Within BLYP, a free-standing 2D crystal of hafnium silicon telluride (in-plane strain: +2%, biaxial) (remark: doubtful) is found to have a D(E) averaged from about 0.2 eV below to about 0.2 eV above EF of 0.288 states/eV per atom and an energy relative to the unstrained structure of 9.657 meV per atom.
cubic BaPbO3 (Pm-3m) was studied in r²SCAN (remark: doubtful), where its D(E) averaged from about 0.2 eV below to about 0.2 eV above EF equals 0.084 states/eV per atom.
Within MS2, SbGaB₂N₄ (#38) is found to have a D(E) averaged from about 0.2 eV below to about 0.2 eV above EF of 0.096 states/eV per atom.
ScNbSi (Fmmm) (+1.5% shear strain between [001] and [010]) was studied in GGA-PBEsol, where its D(E) averaged from about 0.2 eV below to about 0.2 eV above EF equals 0.601 states/eV per atom, its energy relative to the unstrained structure equals 0.865 meV per atom and its shearing stress (τ) equals 1.075 GPa.
Within SCAN, CoNi2RhAl4 (Pmmm) is found to have a D(E) averaged from about 0.2 eV below to about 0.2 eV above EF of 0.481 states/eV per atom.
Within revPBE+D3(BJ), In₃NPSb (#156) is found to have a D(E) averaged from about 0.2 eV below to about 0.2 eV above EF of 0.189 states/eV per atom.
Within GGA-PBE, a free-standing 2D crystal of tungsten(IV) telluride (+3% in-plane uniaxial strain perpendicular to the shortest lattice vector) is found to have a D(E) averaged from about 0.2 eV below to about 0.2 eV above EF of 0.225 states/eV per atom.
A free-standing 2D crystal of tantalum disulphide (in the TaSe₂ lattice) was studied in WC, where its D(E) averaged from about 0.2 eV below to about 0.2 eV above EF equals 0.851 states/eV per atom.
ZrMoN₂ (#164) was studied in r²SCAN, where its D(E) averaged from about 0.2 eV below to about 0.2 eV above EF equals 0.308 states/eV per atom and its Fermi velocity averaged over the Fermi surface equals 3.641 10⁵ m/s.
Within r²SCAN, VAl (P4/mmm) is found to have a D(E) averaged from about 0.2 eV below to about 0.2 eV above EF of 0.628 states/eV per atom and a Fermi velocity averaged over the Fermi surface of 3.871 10⁵ m/s.
Within LDA, WTiSe₂Te₂ (#156) is found to have a D(E) averaged from about 0.2 eV below to about 0.2 eV above EF of 0.436 states/eV per atom.
Within GGA-PBE, Ti₂HfCN₂ (#164) (in the Ti₂VCN₂ lattice) is found to have a D(E) averaged from about 0.2 eV below to about 0.2 eV above EF of 0.306 states/eV per atom, a ħω_p (directional average) of 6.658 eV, a Drude ħω_p (ab-plane component) of 6.951 eV, a free-carrier plasma energy in the c direction of 6.028 eV, a direction-averaged ρλ of 8.519 10⁻¹⁶ Ω m² and a ρ0λ within the basal plane of 7.870 10⁻¹⁶ Ω m².
Fe₄CoPt₅ (#123) was studied in AM05, where its D(E) averaged from about 0.2 eV below to about 0.2 eV above EF equals 0.778 states/eV per atom, its degree of spin polarisation around EF equals -45.37 % and its largest on-site spin moment equals 2.843 Bohr magnetons.
Within LAK, Ta₂Nb₄C₃ (#164) (-1.5% uniaxial deformation along [1-100]) (remark: doubtful) is found to have a D(E) averaged from about 0.2 eV below to about 0.2 eV above EF of 0.241 states/eV per atom.
ZrHfSi₂ (#11) was studied in BLYP, where its D(E) averaged from about 0.2 eV below to about 0.2 eV above EF equals 0.239 states/eV per atom.
niobium(IV) sulfide (#194) was studied in LDA (VWN), where its D(E) averaged from about 0.2 eV below to about 0.2 eV above EF equals 0.853 states/eV per atom.
magnesium silicon arsenide (#166) (biaxial ε∥ = +1%, (0001) plane) was studied in GGA-PBE, where its D(E) averaged from about 0.2 eV below to about 0.2 eV above EF equals 0.456 states/eV per atom, its Fermi velocity averaged over the Fermi surface equals 6.031 10⁵ m/s and its average in-plane normal stress (+ tensile, − compressive) equals 1.446 GPa.
VTiCN (#160) (under uniaxial strain of +2.4% in the [0001] direction, other dimensions fixed) was studied in GGA-PBE, where its D(E) averaged from about 0.2 eV below to about 0.2 eV above EF equals 0.436 states/eV per atom and its Fermi velocity averaged over the Fermi surface equals 4.040 10⁵ m/s.
Ca₃Hg₂ (#127) (in the Sr₃Hg₂ lattice) was studied in r²SCAN (remark: doubtful), where its D(E) averaged from about 0.2 eV below to about 0.2 eV above EF equals 0.840 states/eV per atom.
Within rSCAN, Ti₄Al₂CN (#164) is found to have a D(E) averaged from about 0.2 eV below to about 0.2 eV above EF of 0.444 states/eV per atom.
Ti₃Mo₃Al₄ (#38) was studied in GGA-PBE, where its D(E) averaged from about 0.2 eV below to about 0.2 eV above EF equals 0.430 states/eV per atom.
Within r²SCAN, RuPd (P4/mmm) is found to have a D(E) averaged from about 0.2 eV below to about 0.2 eV above EF of 1.427 states/eV per atom and a Fermi velocity averaged over the Fermi surface of 4.063 10⁵ m/s.
Within GGA-PBEsol, CoNi₂Si₆ (#71) (-1% uniaxial deformation along [100]) is found to have a D(E) averaged from about 0.2 eV below to about 0.2 eV above EF of 0.143 states/eV per atom.
Within r²SCAN, CuSn₃O₄ (#99) (6 GPa) is found to have a D(E) averaged from about 0.2 eV below to about 0.2 eV above EF of 0.200 states/eV per atom.
Within r²SCAN, Ni3Pd (Fm-3m) is found to have a D(E) averaged from about 0.2 eV below to about 0.2 eV above EF of 1.023 states/eV per atom, a Fermi velocity averaged over the Fermi surface of 3.499 10⁵ m/s, a degree of spin polarisation around EF of -74.62 % and a largest on-site spin moment of 0.791 Bohr magnetons.
Within GGA-PBE, Ir2Pd2GeSi (P3m1) (+1.5% biaxial strain in the (10-10) plane) is found to have a D(E) averaged from about 0.2 eV below to about 0.2 eV above EF of 0.555 states/eV per atom, an energy relative to the unstrained structure of 3.058 meV per atom and an average in-plane normal stress (+ tensile, − compressive) of 2.242 GPa.
HfTi₂V₂N₅ (#166) was studied in GGA-PBEsol, where its D(E) averaged from about 0.2 eV below to about 0.2 eV above EF equals 0.496 states/eV per atom.
Within GGA-PBEsol, AsMn₂SbO₆ (#160) (biaxial ε∥ = -1.5%, (0001) plane) is found to have a D(E) averaged from about 0.2 eV below to about 0.2 eV above EF of 0.142 states/eV per atom, a degree of spin polarisation around EF of 100 % and a largest on-site spin moment of 3.682 Bohr magnetons.
Within GGA-PBE, Zr₅Al₂C₃ (#166) is found to have a D(E) averaged from about 0.2 eV below to about 0.2 eV above EF of 0.300 states/eV per atom.
CoAl3 (P4/mmm) (+1.2% uniaxial strain along [100]) was studied in WC, where its D(E) averaged from about 0.2 eV below to about 0.2 eV above EF equals 0.470 states/eV per atom and its Fermi velocity averaged over the Fermi surface equals 5.628 10⁵ m/s.
SrTl (#221) (in the SrCd lattice) was studied in GGA-PBE, where its D(E) averaged from about 0.2 eV below to about 0.2 eV above EF equals 0.596 states/eV per atom, its Fermi velocity averaged over the Fermi surface equals 7.559 10⁵ m/s, its ħω_p (directional average) equals 5.432 eV and its direction-averaged ρλ equals 13.82 10⁻¹⁶ Ω m².
A15 Nb3Pt (Pm-3n) (at 8 GPa) was studied in GGA-PBE, where its D(E) averaged from about 0.2 eV below to about 0.2 eV above EF equals 1.214 states/eV per atom.